First-principles data

Task: estimate the r²SCAN result for an In atom (bonded to 5 O and 1 H; to 6 O without the defect; 1.92 Å from the defect) at interstitial H (charge -1; as H on metal; nearest metals In at 1.9 Å, In at 1.9 Å, In at 2.8 Å, Ga at 3.0 Å and Ga at 3.1 Å) in In-Ga-Zn oxide (amorphous, 2:3:1 metal atomic ratio) (remark: not checked against measurements; a learned potential made the glass; usually not the lowest form at this charge; includes a lasting rearrangement of the glass; without the cell's charged background, about 0.2 eV higher per unit of positive charge; with the core hole its sign may differ).
Answer: initial-state In 1s binding energy relative to the average for indium in the defect-free film -0.21 eV and initial-state indium 1s core-electron binding energy minus that of the same atom without the defect -0.22 eV

Q: What does r²SCAN give for an In atom (neighbours O at 2.07, 2.15, 2.19, 2.29 and 2.42 Å; H at 1.91 Å; nearest metal In at 3.22 Å; 1.91 Å from the defect) at an O vacancy holding one H (charge -1; as H on metal; the missing O was bonded to 3 In; nearest metals In at 1.8 Å, In at 2.1 Å, In at 2.4 Å, In at 3.4 Å and In at 3.6 Å) in amorphous In-Zn oxide (In:Zn = 5:1) (remark: not checked against measurements; a learned potential made the glass; it may ionize in a larger cell; metals trap two of the electrons, and in HSE06 such forms are almost never as stable as charge +1; without the cell's charged background, about 0.2 eV higher per unit of positive charge; with the core hole its sign may differ)?
A: The initial-state In 1s binding energy relative to the average for indium in the defect-free film is 0.32 eV and the initial-state indium 1s core-electron binding energy minus that of the same atom without the defect is 0.41 eV.

Q: What does r²SCAN give for an In atom (bonded to 5 O; 3.73 Å from the defect) at interstitial H (charge -1; as a hydroxyl; nearest metals In at 2.3 Å, In at 2.4 Å, In at 2.7 Å, In at 2.9 Å and In at 2.9 Å) in amorphous In-Ga oxide (In:Ga = 3:1) (remark: not checked against measurements; a learned potential made the glass; metals trap two of the electrons, and in HSE06 such forms are almost never as stable as charge +1; without the cell's charged background, about 0.2 eV higher per unit of positive charge; with the core hole its sign may differ)?
A: The initial-state In 1s binding energy relative to the average for indium in the defect-free film is -0.51 eV and the initial-state indium 1s core-electron binding energy minus that of the same atom without the defect is -0.18 eV.

Q: What does r²SCAN give for an In atom (bonded to 7 O; 3.26 Å from the defect) at interstitial H (charge -1; as a hydroxyl; nearest metals Zn at 2.4 Å, Zn at 2.5 Å, In at 2.7 Å, In at 2.9 Å and In at 3.0 Å) in amorphous In-Ga-Zn oxide (In:Ga:Zn = 2:1:2) (remark: not checked against measurements; a learned potential made the glass; it may ionize in a larger cell; metals trap two of the electrons, and in HSE06 such forms are almost never as stable as charge +1; includes a lasting rearrangement of the glass; without the cell's charged background, about 0.2 eV higher per unit of positive charge; with the core hole its sign may differ)?
A: The initial-state In 1s binding energy relative to the average for indium in the defect-free film is -0.06 eV and the initial-state indium 1s core-electron binding energy minus that of the same atom without the defect is -0.01 eV.

Q: What does r²SCAN give for an In atom (bonded to 5 O and 1 H; to 5 O without the defect; 2.38 Å from the defect) at interstitial H (charge -1; as H on metal; nearest metals Ga at 1.8 Å, In at 2.1 Å, In at 2.4 Å, In at 3.3 Å and Ga at 3.5 Å) in amorphous In-Ga oxide (In:Ga = 1:2) (remark: not checked against measurements; a learned potential made the glass; usually not the lowest form at this charge; includes a lasting rearrangement of the glass; without the cell's charged background, about 0.2 eV higher per unit of positive charge; with the core hole its sign may differ)?
A: The initial-state In 1s binding energy relative to the average for indium in the defect-free film is -0.31 eV and the initial-state indium 1s core-electron binding energy minus that of the same atom without the defect is -0.17 eV.

Q: What does r²SCAN give for an In atom (bonded to 5 O and 1 H; to 6 O without the defect; 2.07 Å from the defect) at an O vacancy holding one H (charge -1; as H on metal; the missing O was bonded to 3 In and 1 Ga; nearest metals In at 1.9 Å, Ga at 2.1 Å, In at 2.1 Å, In at 2.6 Å and In at 3.3 Å) in amorphous In-Ga oxide (In:Ga = 2:1) (remark: not checked against measurements; a learned potential made the glass; the structure isn't a minimum in HSE06; it may ionize in a larger cell; metals trap two of the electrons, and in HSE06 such forms are almost never as stable as charge +1; without the cell's charged background, about 0.2 eV higher per unit of positive charge; with the core hole its sign may differ)?
A: The initial-state In 1s binding energy relative to the average for indium in the defect-free film is 0.12 eV and the initial-state indium 1s core-electron binding energy minus that of the same atom without the defect is -0.10 eV.

Q: What does r²SCAN give for an In atom (bonded to 5 O; 3.99 Å from the defect) at interstitial H (charge +1; as a hydroxyl; nearest metals Zn at 2.3 Å, Zn at 2.5 Å, Zn at 2.5 Å, Zn at 2.6 Å and Ga at 2.8 Å) in amorphous In-Ga-Zn oxide (In:Ga:Zn = 2:1:3) (remark: not checked against measurements; a learned potential made the glass; without the cell's charged background, about 0.2 eV higher per unit of positive charge; with the core hole its sign may differ)?
A: The initial-state In 1s binding energy relative to the average for indium in the defect-free film is 0.14 eV and the initial-state indium 1s core-electron binding energy minus that of the same atom without the defect is 0.06 eV.

Q: What does r²SCAN give for an In atom (neighbours O at 2.07, 2.09, 2.09, 2.13 and 2.27 Å; nearest metal Zn at 3.03 Å; 2.8 Å from the defect) at interstitial H (charge +1; as a hydroxyl; nearest metals Zn at 2.4 Å, Zn at 2.5 Å, Zn at 2.7 Å, In at 2.8 Å and Zn at 3.0 Å) in amorphous In-Zn oxide (In:Zn = 1:3) (remark: not checked against measurements; a learned potential made the glass; without the cell's charged background, about 0.2 eV higher per unit of positive charge; with the core hole its sign may differ)?
A: The initial-state In 1s binding energy relative to the average for indium in the defect-free film is 0.14 eV and the initial-state indium 1s core-electron binding energy minus that of the same atom without the defect is 0.47 eV.

Task: estimate the r²SCAN result for an In atom (bonded to 5 O; 2.69 Å from the defect) at an O vacancy holding one H (charge +1; as H on metal; the missing O was bonded to 3 In and 1 Ga; nearest metals Ga at 1.9 Å, In at 2.2 Å, In at 2.3 Å, In at 2.7 Å and Zn at 3.0 Å) in In-Ga-Zn oxide (amorphous, 3:1:2 metal atomic ratio) (remark: not checked against measurements; a learned potential made the glass; without the cell's charged background, about 0.2 eV higher per unit of positive charge; with the core hole its sign may differ).
Answer: initial-state In 1s binding energy relative to the average for indium in the defect-free film 0.27 eV and initial-state indium 1s core-electron binding energy minus that of the same atom without the defect -0.06 eV

Task: estimate the r²SCAN result for an In atom (bonded to 6 O; 2.94 Å from the defect) at an O vacancy (charge 0; the missing O was bonded to 1 In and 2 Ga; nearest metals Ga at 1.5 Å, Ga at 1.8 Å, In at 2.9 Å, In at 2.9 Å and Zn at 3.2 Å) in In-Ga-Zn oxide (amorphous, 1:2:1 metal atomic ratio) (remark: not checked against measurements; a learned potential made the glass; with the core hole its sign may differ).
Answer: initial-state In 1s binding energy relative to the average for indium in the defect-free film -0.17 eV and initial-state indium 1s core-electron binding energy minus that of the same atom without the defect 0.15 eV

Q: What does r²SCAN give for an In atom (bonded to 5 O; 3.83 Å from the defect) at an O vacancy holding one H (charge +1; as H on metal; the missing O was bonded to 2 In and 2 Zn; nearest metals In at 1.9 Å, Zn at 2.0 Å, Zn at 2.4 Å, In at 2.6 Å and Ga at 3.5 Å) in In-Ga-Zn oxide (amorphous, 5:1:3 metal atomic ratio) (remark: not checked against measurements; a learned potential made the glass; without the cell's charged background, about 0.2 eV higher per unit of positive charge; with the core hole its sign may differ)?
A: The initial-state In 1s binding energy relative to the average for indium in the defect-free film is 0.31 eV and the initial-state indium 1s core-electron binding energy minus that of the same atom without the defect is 0.15 eV.

Task: estimate the r²SCAN result for an In atom (bonded to 5 O; to 4 O without the defect; 3.64 Å from the defect) at an O vacancy holding two H (charge +2; as one H on metal and a hydroxyl; the missing O was bonded to 2 In and 2 Zn; nearest metals Zn at 1.8 Å, In at 2.4 Å, In at 2.4 Å, Zn at 2.8 Å and Zn at 3.6 Å) in amorphous In-Zn oxide (In:Zn = 1:5) (remark: not checked against measurements; a learned potential made the glass; without the cell's charged background, about 0.2 eV higher per unit of positive charge; with the core hole its sign may differ).
Answer: initial-state In 1s binding energy relative to the average for indium in the defect-free film 0.56 eV and initial-state indium 1s core-electron binding energy minus that of the same atom without the defect 0.06 eV

Task: estimate the r²SCAN result for an In atom (bonded to 5 O; 3.98 Å from the defect) at an O vacancy holding one H (charge +1; as H on metal; the missing O was bonded to 1 In and 3 Zn; nearest metals Zn at 1.9 Å, Zn at 1.9 Å, In at 2.4 Å, Zn at 2.8 Å and In at 3.0 Å) in amorphous In-Zn mixed oxide with a molar In-to-Zn ratio of 1:2 (remark: not checked against measurements; a learned potential made the glass; includes a lasting rearrangement of the glass; without the cell's charged background, about 0.2 eV higher per unit of positive charge; with the core hole its sign may differ).
Answer: initial-state In 1s binding energy relative to the average for indium in the defect-free film 0.33 eV and initial-state indium 1s core-electron binding energy minus that of the same atom without the defect -0.19 eV

Q: What does r²SCAN give for an In atom (bonded to 6 O; to 5 O without the defect; 2.85 Å from the defect) at interstitial H (charge -1; as a hydroxyl; nearest metals Ga at 2.6 Å, Ga at 2.7 Å, In at 2.9 Å, Ga at 3.0 Å and Ga at 3.4 Å) in InGaZnO4 in the amorphous phase (remark: not checked against measurements; a learned potential made the glass; metals trap two of the electrons, and in HSE06 such forms are almost never as stable as charge +1; includes a lasting rearrangement of the glass; without the cell's charged background, about 0.2 eV higher per unit of positive charge; with the core hole its sign may differ)?
A: The initial-state In 1s binding energy relative to the average for indium in the defect-free film is 0.37 eV and the initial-state indium 1s core-electron binding energy minus that of the same atom without the defect is 0.12 eV.

Q: What does r²SCAN give for an In atom (bonded to 6 O; 2.82 Å from the defect) at interstitial H (charge +1; as a hydroxyl; nearest metals In at 2.6 Å, In at 2.7 Å, In at 2.8 Å, In at 2.9 Å and In at 3.0 Å) in amorphous In-Zn mixed oxide with a molar In-to-Zn ratio of 2:1 (remark: not checked against measurements; a learned potential made the glass; without the cell's charged background, about 0.2 eV higher per unit of positive charge; with the core hole its sign may differ)?
A: The initial-state In 1s binding energy relative to the average for indium in the defect-free film is -0.05 eV and the initial-state indium 1s core-electron binding energy minus that of the same atom without the defect is 0.09 eV.

Q: What does r²SCAN give for an In atom (bonded to 7 O; 3.88 Å from the defect) at an O vacancy holding one H (charge +1; as H on metal; the missing O was bonded to 1 In, 2 Ga and 1 Zn; nearest metals Ga at 1.8 Å, In at 2.0 Å, Ga at 2.6 Å, Zn at 3.1 Å and Ga at 3.2 Å) in In-Ga-Zn oxide (amorphous, 3:2:1 metal atomic ratio) (remark: not checked against measurements; a learned potential made the glass; without the cell's charged background, about 0.2 eV higher per unit of positive charge; with the core hole its sign may differ)?
A: The initial-state In 1s binding energy relative to the average for indium in the defect-free film is 0.17 eV and the initial-state indium 1s core-electron binding energy minus that of the same atom without the defect is -0.09 eV.

Q: What does r²SCAN give for an In atom (bonded to 5 O; 3.48 Å from the defect) at an O vacancy holding one H (charge -1; as H on metal; the missing O was bonded to 4 In; nearest metals In at 1.7 Å, In at 1.9 Å, In at 2.6 Å, In at 2.6 Å and In at 4.0 Å) in In-Ga-Zn oxide (amorphous, 10:1:1 metal atomic ratio) (remark: not checked against measurements; a learned potential made the glass; it may ionize in a larger cell; metals trap two of the electrons, and in HSE06 such forms are almost never as stable as charge +1; without the cell's charged background, about 0.2 eV higher per unit of positive charge; with the core hole its sign may differ)?
A: The initial-state In 1s binding energy relative to the average for indium in the defect-free film is 0.23 eV and the initial-state indium 1s core-electron binding energy minus that of the same atom without the defect is 0.02 eV.

Task: estimate the r²SCAN result for an In atom (bonded to 5 O; 3.78 Å from the defect) at an O vacancy holding one H (charge -1; as H on metal; the missing O was bonded to 2 Ga and 1 Zn; nearest metals Zn at 1.6 Å, Ga at 1.7 Å, Ga at 1.9 Å, Ga at 3.2 Å and Ga at 3.2 Å) in amorphous In-Ga-Zn oxide (In:Ga:Zn = 1:4:1) (remark: not checked against measurements; a learned potential made the glass; metals trap two of the electrons, and in HSE06 such forms are almost never as stable as charge +1; without the cell's charged background, about 0.2 eV higher per unit of positive charge; with the core hole its sign may differ).
Answer: initial-state In 1s binding energy relative to the average for indium in the defect-free film 0.11 eV and initial-state indium 1s core-electron binding energy minus that of the same atom without the defect -0.12 eV

Task: estimate the r²SCAN result for an In atom (bonded to 6 O; 3.89 Å from the defect) at an O vacancy (charge +2; the missing O was bonded to 1 In and 3 Zn; nearest metals In at 1.9 Å, Zn at 2.2 Å, Zn at 2.6 Å, Zn at 3.0 Å and Zn at 3.3 Å) in amorphous In-Zn oxide (In:Zn = 1:1) (remark: not checked against measurements; a learned potential made the glass; includes a lasting rearrangement of the glass; without the cell's charged background, about 0.2 eV higher per unit of positive charge; with the core hole its sign may differ).
Answer: initial-state In 1s binding energy relative to the average for indium in the defect-free film -0.11 eV and initial-state indium 1s core-electron binding energy minus that of the same atom without the defect 0.27 eV

Q: What does r²SCAN give for an In atom (bonded to 5 O; to 6 O without the defect; 2.21 Å from the defect) at an O vacancy (charge +2; the missing O was bonded to 3 In; nearest metals In at 2.2 Å, In at 2.5 Å, In at 3.1 Å, Ga at 3.5 Å and In at 3.5 Å) in In-Ga-Zn oxide (amorphous, 3:1:1 metal atomic ratio) (remark: not checked against measurements; a learned potential made the glass; without the cell's charged background, about 0.2 eV higher per unit of positive charge; with the core hole its sign may differ)?
A: The initial-state In 1s binding energy relative to the average for indium in the defect-free film is 1.01 eV and the initial-state indium 1s core-electron binding energy minus that of the same atom without the defect is 0.69 eV.

Q: What does r²SCAN give for an In atom (bonded to 6 O; 2.98 Å from the defect) at interstitial H (charge -1; as a hydroxyl; nearest metals Ga at 2.5 Å, Zn at 2.5 Å, In at 3.0 Å, In at 3.0 Å and Ga at 3.0 Å) in In-Ga-Zn oxide (amorphous, 1:3:6 metal atomic ratio) (remark: not checked against measurements; a learned potential made the glass; it may ionize in a larger cell; metals trap two of the electrons, and in HSE06 such forms are almost never as stable as charge +1; without the cell's charged background, about 0.2 eV higher per unit of positive charge; with the core hole its sign may differ)?
A: The initial-state In 1s binding energy relative to the average for indium in the defect-free film is -0.37 eV and the initial-state indium 1s core-electron binding energy minus that of the same atom without the defect is 0.07 eV.

Q: What does r²SCAN give for an In atom (with a share of the trapped electrons; neighbours O at 2.05, 2.19, 2.28 and 2.47 Å; nearest metal In at 2.89 Å; 5.79 Å from the defect) at interstitial H (charge -1; as a hydroxyl; nearest metals In at 2.6 Å, In at 2.7 Å, In at 2.8 Å, Zn at 3.2 Å and In at 3.2 Å) in In-Ga-Zn oxide (amorphous, 4:1:1 metal atomic ratio) (remark: not checked against measurements; a learned potential made the glass; it may ionize in a larger cell; metals trap two of the electrons, and in HSE06 such forms are almost never as stable as charge +1; without the cell's charged background, about 0.2 eV higher per unit of positive charge; with the core hole its sign may differ)?
A: The initial-state In 1s binding energy relative to the average for indium in the defect-free film is 0.07 eV and the initial-state indium 1s core-electron binding energy minus that of the same atom without the defect is 0.15 eV.

Task: estimate the r²SCAN result for an In atom (neighbours O at 2.04, 2.04, 2.05 and 2.12 Å; nearest metal In at 3.21 Å) in In2O3 in the amorphous phase (defect-free, quenched sample 7) (remark: not checked against measurements; a learned potential made the glass).
Answer: initial-state In 1s binding energy relative to the average for indium in the defect-free film 0.34 eV

Q: What does r²SCAN give for an In atom (bonded to 4 O; to 5 O without the defect; 2.48 Å from the defect) at an O vacancy holding one H (charge +1; as H on metal; the missing O was bonded to 2 In and 1 Ga; nearest metals Ga at 1.8 Å, In at 2.5 Å, In at 2.5 Å, Zn at 3.2 Å and In at 3.6 Å) in In-Ga-Zn oxide (amorphous, 5:1:6 metal atomic ratio) (remark: not checked against measurements; a learned potential made the glass; without the cell's charged background, about 0.2 eV higher per unit of positive charge; with the core hole its sign may differ)?
A: The initial-state In 1s binding energy relative to the average for indium in the defect-free film is 0.82 eV and the initial-state indium 1s core-electron binding energy minus that of the same atom without the defect is 0.48 eV.